First-principles data

Crystal & Case & Theory & Remark & Reaction energy between isolated reactants and isolated products [eV] \\
\hline
clean TiN(100) surface & reaction [CH3O3S]* + Ru(tmm)(CO)3 → [CH3O3S]Ru(tmm)(CO)2* + CO (Ru(tmm)(CO)3 = tricarbonyl(trimethylenemethane)ruthenium) at a full inhibitor layer of methanesulfonic acid (bound by MeSO3H → CH3SO3* + ½ H2; 5.6 per nm²), less one molecule per cell,, supercell area of 1.78 nm² & optB88-vdW//r2SCAN+rVV10 & not checked against measurements & 0.83 \\